Relaxed structures from a DFT study of Cr on Si's site at the 90° Shockley partial in Si (Fd-3m)

They can include metastable forms and reference structures, such as a clean host or a free molecule. Learned potentials proposed many of the starting structures, and made any amorphous part.

The defect in the dipole's cell (CrSi575, net moment 2 μB), relaxed in r2SCAN:
576
Lattice="18.8433 -18.9121 -0.0004 21.0148 18.9121 -0.0003 0 0 15.3992" pbc="T T T"
Si 16.439 -13.01 0.029
Si 23.082 -12.995 0.041
Si 18.658 -12.217 0.028
Si 25.255 -12.16 0.038
Si 11.926 -9.862 0.017
Si 7.475 -6.656 0.045
Si 9.706 -5.788 0.04
Si 35.452 0.339 0.037
Si 30.712 5.774 0.014
Si 32.947 6.642 0.025
Si 26.255 9.055 0
Si 28.494 9.857 0.028
Si 15.161 12.175 0.049
Si 21.753 12.209 0.033
Si 17.336 12.998 0.034
Si 23.968 12.996 0.041
Si 21.005 -16.155 0.087
Si 16.526 -15.376 0.059
Si 9.697 -3.371 0.061
Si 31.758 -2.811 0.131
Si 5.065 -2.749 0.098
Si 37.803 -0.409 0.086
Si 35.32 2.719 0.055
Si 8.648 2.899 0.125
Si 30.746 3.331 0.056
Si 4.338 3.566 0.093
Si 17.237 15.349 0.077
Si 23.869 15.356 0.079
Si 19.406 16.163 0.071
Si 4.735 -0.394 0.25
Si 2.476 0.4 0.173
Si 9.092 0.62 0.526
Si 31.125 -0.562 0.57
Si 11.361 0.63 1.423
Si 28.96 -0.667 1.588
Si 15.745 -0.395 1.696
Si 26.395 -3.623 1.845
Si 13.149 -3.474 1.821
Si 19.894 -3.546 1.839
Si 28.598 -2.95 1.848
Si 15.45 -2.742 1.822
Si 22.128 -2.743 1.84
Si 22.38 -0.392 1.793
Si 18.008 0.395 1.765
Si 24.627 0.406 1.767
Si 18.285 2.745 1.824
Si 24.967 2.748 1.842
Si 11.777 2.912 1.784
Si 20.523 3.548 1.839
Si 13.991 3.599 1.807
Si 14.052 5.938 1.849
Si 15.313 -12.217 1.95
Si 21.938 -9.856 1.919
Si 15.292 -9.845 1.919
Si 28.52 -9.798 1.877
Si 17.523 -9.06 1.912
Si 24.133 -9.053 1.914
Si 10.816 -9.032 1.946
Si 30.737 -6.793 1.887
Si 17.556 -6.697 1.876
Si 24.148 -6.713 1.881
Si 26.351 -5.952 1.867
Si 13.085 -5.856 1.874
Si 19.789 -5.906 1.874
Si 27.273 3.483 1.866
Si 20.631 5.907 1.873
Si 27.337 5.862 1.89
Si 29.6 6.61 1.947
Si 16.257 6.707 1.872
Si 22.864 6.698 1.883
Si 9.686 6.799 1.866
Si 29.614 9.023 1.947
Si 16.278 9.052 1.915
Si 22.898 9.061 1.917
Si 11.905 9.805 1.882
Si 25.13 9.846 1.928
Si 18.476 9.853 1.916
Si 17.673 -16.155 1.989
Si 19.875 -15.361 1.997
Si 13.087 -13.028 1.959
Si 19.775 -13.005 1.959
Si 21.974 -12.21 1.958
Si 10.828 -6.625 1.951
Si 32.902 -5.955 1.971
Si 6.319 -5.887 1.974
Si 32.831 -3.614 2.042
Si 6.246 -3.515 2.009
Si 34.972 -2.759 2.008
Si 8.467 -2.649 2.022
Si 38.924 0.389 2.017
Si 31.955 2.651 2.04
Si 5.439 2.768 2.027
Si 34.172 3.512 1.985
Si 7.567 3.661 2.037
Si 7.508 5.992 1.969
Si 18.436 12.207 1.953
Si 25.107 12.217 1.96
Si 20.632 13.006 1.958
Si 20.524 15.365 1.994
Si 22.722 16.152 2.004
Si 1.353 -0.405 2.058
Si 34.547 -0.419 2.107
Si 5.809 0.422 2.193
Si 8.088 -0.311 2.384
Si 32.269 0.314 2.389
Si 12.376 -0.303 3.419
Si 28.002 0.304 3.538
Si 14.671 0.407 3.596
Si 12.026 -2.646 3.737
Si 19.073 -0.4 3.705
Si 25.722 -0.406 3.656
Si 21.324 0.407 3.723
Si 14.997 2.752 3.725
Si 10.775 3.761 3.736
Si 18.636 -9.846 3.843
Si 25.224 -9.828 3.844
Si 14.169 -9.051 3.841
Si 20.85 -9.053 3.839
Si 27.421 -9.053 3.805
Si 14.198 -6.67 3.804
Si 20.88 -6.695 3.805
Si 27.423 -6.734 3.795
Si 29.644 -6.057 3.803
Si 16.452 -5.904 3.796
Si 23.094 -5.894 3.802
Si 29.644 -3.754 3.786
Si 16.55 -3.541 3.755
Si 23.192 -3.537 3.772
Si 18.811 -2.753 3.761
Si 25.411 -2.751 3.761
Si 28.395 2.648 3.778
Si 21.608 2.758 3.762
Si 17.22 3.542 3.752
Si 23.871 3.549 3.772
Si 17.322 5.9 3.793
Si 23.971 5.911 3.805
Si 10.78 6.066 3.779
Si 12.999 6.742 3.781
Si 19.538 6.697 3.801
Si 26.226 6.676 3.819
Si 13.002 9.062 3.808
Si 19.57 9.056 3.835
Si 26.256 9.056 3.849
Si 15.194 9.85 3.841
Si 21.785 9.851 3.844
Si 21 -16.155 3.928
Si 16.55 -15.354 3.914
Si 16.452 -12.994 3.88
Si 23.08 -12.996 3.889
Si 18.668 -12.206 3.879
Si 25.253 -12.161 3.887
Si 11.93 -9.854 3.87
Si 7.477 -6.659 3.891
Si 9.707 -5.79 3.888
Si 9.697 -3.372 3.909
Si 5.065 -2.747 3.941
Si 35.352 2.756 3.921
Si 30.726 3.376 3.928
Si 4.334 3.564 3.938
Si 30.717 5.79 3.892
Si 32.948 6.659 3.882
Si 28.497 9.852 3.873
Si 15.159 12.189 3.89
Si 21.752 12.212 3.876
Si 17.338 13.005 3.882
Si 23.967 12.999 3.886
Si 17.234 15.357 3.924
Si 23.869 15.359 3.921
Si 19.411 16.162 3.928
Si 31.767 -2.869 4.002
Si 37.917 -0.395 3.988
Si 2.457 0.398 3.988
Si 35.65 0.396 4.006
Si 8.649 2.899 3.974
Si 4.723 -0.393 4.078
Si 31.323 -0.595 4.438
Si 9.094 0.621 4.375
Si 11.361 0.631 5.272
Si 29.066 -0.619 5.365
Si 15.743 -0.395 5.55
Si 22.412 -0.388 5.639
Si 18.005 0.396 5.623
Si 24.673 0.402 5.602
Si 11.776 2.913 5.635
Si 28.522 -9.796 5.727
Si 30.741 -6.782 5.738
Si 17.56 -6.692 5.727
Si 24.166 -6.695 5.731
Si 13.086 -5.853 5.724
Si 19.793 -5.901 5.726
Si 26.372 -5.926 5.717
Si 26.434 -3.59 5.689
Si 13.149 -3.473 5.672
Si 19.899 -3.542 5.692
Si 28.649 -2.902 5.688
Si 15.449 -2.741 5.673
Si 22.135 -2.738 5.693
Si 18.285 2.745 5.674
Si 24.975 2.749 5.693
Si 20.523 3.548 5.69
Si 27.276 3.485 5.704
Si 13.99 3.6 5.658
Si 14.052 5.94 5.703
Si 20.631 5.907 5.721
Si 27.34 5.864 5.74
Si 16.256 6.714 5.721
Si 22.863 6.7 5.733
Si 9.686 6.8 5.716
Si 11.905 9.814 5.732
Si 17.699 -16.141 5.843
Si 19.895 -15.348 5.849
Si 13.094 -13.015 5.811
Si 19.789 -12.993 5.809
Si 15.321 -12.208 5.801
Si 21.986 -12.198 5.808
Si 15.296 -9.838 5.77
Si 21.949 -9.844 5.769
Si 17.528 -9.055 5.763
Si 10.816 -9.025 5.797
Si 24.144 -9.038 5.765
Si 10.828 -6.62 5.802
Si 32.917 -5.966 5.831
Si 6.317 -5.883 5.817
Si 34.185 3.527 5.84
Si 7.508 5.993 5.818
Si 29.598 6.631 5.804
Si 29.611 9.036 5.802
Si 16.277 9.061 5.763
Si 22.898 9.063 5.765
Si 25.13 9.848 5.777
Si 18.478 9.853 5.763
Si 18.442 12.206 5.797
Si 25.106 12.219 5.806
Si 20.64 13.002 5.806
Si 20.538 15.357 5.841
Si 32.854 -3.633 5.914
Si 6.245 -3.511 5.854
Si 34.991 -2.758 5.864
Si 8.466 -2.648 5.869
Si 1.42 -0.4 5.918
Si 39.034 0.413 5.887
Si 31.969 2.652 5.885
Si 5.437 2.768 5.873
Si 7.566 3.661 5.885
Si 22.734 16.151 5.853
Si 34.625 -0.409 5.986
Si 5.797 0.42 6.032
Si 8.081 -0.31 6.227
Si 32.352 0.322 6.302
Si 12.372 -0.303 7.269
Si 28.082 0.317 7.365
Si 14.665 0.407 7.447
Si 25.78 -0.396 7.493
Si 27.436 -6.72 7.645
Si 16.454 -5.9 7.646
Si 29.669 -3.727 7.637
Si 16.552 -3.537 7.605
Si 23.212 -3.527 7.619
Si 18.814 -2.75 7.611
Si 25.437 -2.737 7.607
Si 12.024 -2.645 7.587
Si 19.088 -0.399 7.554
Si 21.348 0.406 7.57
Si 28.414 2.663 7.618
Si 14.997 2.751 7.574
Si 21.611 2.758 7.613
Si 17.218 3.543 7.6
Si 23.873 3.546 7.621
Si 10.772 3.762 7.586
Si 17.322 5.901 7.64
Si 10.78 6.068 7.63
Si 12.998 6.749 7.633
Si 19.539 6.697 7.649
Si 16.467 -12.982 7.73
Si 23.087 -12.989 7.74
Si 18.68 -12.197 7.729
Si 25.259 -12.154 7.738
Si 11.933 -9.845 7.721
Si 18.645 -9.837 7.693
Si 25.232 -9.82 7.694
Si 14.172 -9.045 7.691
Si 20.859 -9.045 7.689
Si 27.428 -9.041 7.655
Si 14.199 -6.665 7.654
Si 20.891 -6.687 7.654
Si 7.472 -6.646 7.739
Si 29.655 -6.034 7.654
Si 23.106 -5.884 7.652
Si 9.705 -5.784 7.737
Si 30.725 5.802 7.739
Si 23.97 5.91 7.654
Si 26.224 6.677 7.666
Si 32.956 6.669 7.733
Si 13.002 9.072 7.66
Si 19.573 9.053 7.682
Si 26.254 9.059 7.699
Si 21.787 9.85 7.694
Si 15.197 9.851 7.697
Si 28.49 9.871 7.718
Si 21.756 12.209 7.726
Si 17.351 12.997 7.729
Si 23.971 12.997 7.737
Si 21.014 -16.15 7.781
Si 16.571 -15.34 7.765
Si 9.694 -3.368 7.76
Si 5.07 -2.748 7.793
Si 37.999 -0.391 7.821
Si 35.769 0.421 7.827
Si 35.378 2.768 7.766
Si 8.645 2.9 7.824
Si 30.747 3.385 7.775
Si 4.345 3.57 7.79
Si 15.17 12.189 7.752
Si 17.259 15.346 7.769
Si 23.875 15.357 7.773
Si 19.433 16.159 7.773
Si 31.799 -2.867 7.874
Si 4.744 -0.391 7.938
Si 2.492 0.405 7.854
Si 9.083 0.62 8.224
Si 31.404 -0.592 8.369
Si 11.354 0.629 9.122
Si 29.124 -0.6 9.223
Si 15.742 -0.394 9.396
Si 26.455 -3.578 9.539
Si 13.148 -3.471 9.521
Si 19.906 -3.538 9.539
Si 28.669 -2.875 9.541
Si 15.448 -2.74 9.522
Si 22.145 -2.734 9.538
Si 22.442 -0.387 9.488
Si 18.003 0.398 9.464
Si 24.72 0.397 9.45
Si 18.284 2.747 9.522
Si 24.982 2.748 9.54
Si 11.773 2.91 9.484
Si 27.281 3.481 9.547
Si 13.988 3.597 9.506
Si 20.522 3.551 9.538
Si 14.052 5.936 9.55
Si 15.302 -9.83 9.619
Si 21.954 -9.84 9.619
Si 28.528 -9.785 9.578
Si 10.815 -9.018 9.645
Si 17.533 -9.049 9.613
Si 24.15 -9.031 9.615
Si 30.75 -6.757 9.593
Si 17.564 -6.687 9.576
Si 24.176 -6.687 9.581
Si 13.085 -5.851 9.573
Si 19.797 -5.897 9.573
Si 26.383 -5.914 9.566
Si 20.63 5.909 9.572
Si 27.339 5.864 9.587
Si 16.257 6.708 9.571
Si 22.863 6.7 9.581
Si 29.586 6.661 9.63
Si 9.689 6.808 9.567
Si 16.28 9.053 9.613
Si 22.898 9.063 9.616
Si 29.605 9.056 9.641
Si 11.908 9.833 9.585
Si 18.482 9.844 9.611
Si 25.129 9.847 9.628
Si 18.45 12.193 9.644
Si 17.712 -16.142 9.692
Si 19.905 -15.346 9.699
Si 13.11 -13.004 9.658
Si 19.794 -12.99 9.66
Si 15.333 -12.198 9.65
Si 21.99 -12.194 9.659
Si 10.827 -6.615 9.651
Si 6.317 -5.884 9.673
Si 32.928 -5.945 9.691
Si 6.244 -3.512 9.71
Si 35.021 -2.759 9.697
Si 8.465 -2.647 9.722
Si 39.055 0.413 9.749
Si 32.004 2.667 9.726
Si 5.439 2.771 9.728
Si 34.209 3.54 9.687
Si 7.568 3.665 9.738
Si 7.511 5.998 9.669
Si 25.106 12.219 9.66
Si 20.645 12.998 9.657
Si 20.546 15.353 9.692
Si 22.74 16.15 9.705
Si 32.874 -3.606 9.802
Si 1.435 -0.399 9.774
Si 34.768 -0.394 9.764
Si 5.801 0.422 9.896
Si 8.082 -0.31 10.085
Si 32.558 0.366 10.158
Si 12.372 -0.303 11.118
Si 28.16 0.3 11.256
Si 14.666 0.407 11.295
Si 12.024 -2.645 11.438
Si 19.082 -0.398 11.394
Si 25.821 -0.403 11.355
Si 21.339 0.408 11.401
Si 14.996 2.751 11.423
Si 10.773 3.76 11.435
Si 18.643 -9.84 11.542
Si 25.244 -9.804 11.543
Si 14.173 -9.044 11.539
Si 20.857 -9.046 11.538
Si 27.444 -9.013 11.504
Si 14.2 -6.664 11.503
Si 20.889 -6.688 11.503
Si 27.466 -6.682 11.494
Si 29.688 -5.955 11.503
Si 16.454 -5.9 11.495
Si 23.105 -5.885 11.5
Si 29.738 -3.617 11.497
Si 16.552 -3.537 11.453
Si 23.212 -3.527 11.466
Si 18.813 -2.75 11.456
Si 25.441 -2.741 11.455
Si 28.413 2.665 11.47
Si 21.61 2.759 11.459
Si 17.219 3.542 11.45
Si 23.872 3.548 11.465
Si 17.322 5.899 11.491
Si 23.97 5.91 11.502
Si 10.78 6.065 11.478
Si 12.998 6.744 11.479
Si 19.539 6.698 11.501
Si 26.224 6.674 11.515
Si 13.003 9.065 11.504
Si 19.572 9.056 11.537
Si 26.255 9.056 11.55
Si 15.199 9.842 11.545
Si 21.786 9.849 11.546
Si 21.01 -16.15 11.637
Si 16.578 -15.348 11.611
Si 16.464 -12.989 11.579
Si 23.09 -12.984 11.591
Si 18.677 -12.2 11.579
Si 25.264 -12.144 11.588
Si 11.934 -9.84 11.567
Si 7.474 -6.653 11.594
Si 9.705 -5.787 11.589
Si 9.694 -3.37 11.611
Si 5.067 -2.747 11.648
Si 35.397 2.737 11.601
Si 30.718 3.458 11.568
Si 4.344 3.573 11.643
Si 30.71 5.853 11.555
Si 32.954 6.676 11.571
Si 28.492 9.861 11.575
Si 15.17 12.176 11.601
Si 21.755 12.209 11.581
Si 17.355 12.978 11.572
Si 23.969 12.998 11.59
Si 17.266 15.319 11.603
Si 23.871 15.358 11.629
Si 19.435 16.149 11.623
Si 31.866 -2.681 11.741
Si 38.013 -0.401 11.679
Si 2.477 0.402 11.724
Si 35.786 0.384 11.691
Si 8.647 2.899 11.675
Si 4.735 -0.392 11.799
Si 9.088 0.62 12.077
Si 32.161 -0.343 12.445
Si 11.358 0.629 12.973
Si 28.961 -0.667 13.237
Si 15.744 -0.395 13.244
Si 22.412 -0.388 13.32
Si 18.006 0.396 13.312
Si 24.675 0.402 13.268
Si 11.775 2.911 13.334
Si 28.521 -9.794 13.424
Si 30.736 -6.779 13.428
Si 17.558 -6.695 13.425
Si 24.162 -6.701 13.429
Si 13.085 -5.854 13.424
Si 19.791 -5.903 13.422
Si 26.367 -5.935 13.416
Si 26.421 -3.604 13.392
Si 13.149 -3.473 13.371
Si 19.898 -3.543 13.385
Si 28.641 -2.945 13.421
Si 15.449 -2.741 13.371
Si 22.135 -2.738 13.382
Si 34.467 -0.525 13.405
Si 18.285 2.746 13.372
Si 24.971 2.747 13.386
Si 20.523 3.549 13.387
Si 27.274 3.477 13.394
Si 13.99 3.598 13.356
Si 14.053 5.937 13.399
Si 20.63 5.908 13.422
Si 27.336 5.86 13.438
Si 16.258 6.707 13.422
Si 22.864 6.699 13.432
Si 9.686 6.801 13.413
Si 11.901 9.816 13.424
Si 17.695 -16.152 13.55
Si 13.085 -13.027 13.495
Si 19.785 -12.998 13.511
Si 15.315 -12.218 13.496
Si 21.983 -12.202 13.509
Si 15.292 -9.844 13.467
Si 21.946 -9.849 13.468
Si 17.524 -9.059 13.462
Si 10.815 -9.027 13.496
Si 24.142 -9.042 13.464
Si 10.827 -6.621 13.502
Si 32.909 -5.976 13.534
Si 6.317 -5.886 13.525
Si 35.013 -2.816 13.525
Si 31.977 2.732 13.458
Si 34.211 3.506 13.506
Si 7.508 5.994 13.518
Si 29.591 6.632 13.491
Si 29.609 9.037 13.502
Si 16.279 9.052 13.465
Si 22.898 9.062 13.467
Si 25.13 9.846 13.479
Si 18.478 9.851 13.467
Si 18.442 12.204 13.505
Si 25.106 12.217 13.511
Si 20.64 12.998 13.512
Si 20.534 15.353 13.549
Si 19.89 -15.354 13.554
Si 32.857 -3.645 13.609
Si 6.244 -3.513 13.561
Si 8.465 -2.648 13.573
Si 1.405 -0.403 13.646
Si 39.007 0.4 13.629
Si 5.438 2.769 13.579
Si 7.567 3.662 13.587
Si 22.73 16.149 13.561
Si 5.802 0.421 13.748
Si 8.084 -0.31 13.936
Cr 30.599 0.861 14.021
Si 12.375 -0.303 14.968
Si 14.669 0.406 15.145
Si 19.081 -0.4 15.244
Si 25.644 -0.405 15.217
Si 27.91 0.292 15.154
Si 27.425 -6.732 15.345
Si 16.451 -5.905 15.344
Si 23.091 -5.898 15.349
Si 16.551 -3.541 15.302
Si 23.186 -3.541 15.315
Si 18.813 -2.752 15.307
Si 25.407 -2.758 15.309
Si 12.026 -2.646 15.288
Si 21.338 0.406 15.254
Si 28.369 2.635 15.325
Si 14.998 2.751 15.273
Si 21.609 2.757 15.31
Si 17.22 3.541 15.301
Si 23.871 3.545 15.317
Si 10.774 3.761 15.285
Si 17.323 5.898 15.342
Si 10.779 6.066 15.327
Si 12.998 6.745 15.328
Si 18.631 -9.854 15.392
Si 25.225 -9.827 15.394
Si 14.166 -9.057 15.389
Si 20.847 -9.059 15.387
Si 27.422 -9.051 15.353
Si 14.196 -6.673 15.352
Si 20.877 -6.699 15.352
Si 29.647 -6.061 15.354
Si 29.662 -3.759 15.358
Si 23.97 5.908 15.353
Si 19.539 6.698 15.351
Si 26.225 6.674 15.367
Si 12.999 9.066 15.351
Si 19.571 9.056 15.388
Si 15.195 9.841 15.395
Si 21.785 9.849 15.397
